compound	symmetry	theory	result
ScCoH₃	Cmcm	r²SCAN	volume 8 A^3/atom
CdSnTeO₆	P312	an optimally tuned hybrid with spin-orbit coupling	calculated bandgap 4.0 eV
Ga(NH₂)F₂	Amm2	r2SCAN+rVV10	ρ_calc 3.59 g/cm3; decomposition energy (negative if stable) 49 meV per atom; cohesive energy per atom 3.96 eV/atom
ThPtSi3	I4mm	PBEsol	calculated bandgap 0.0 eV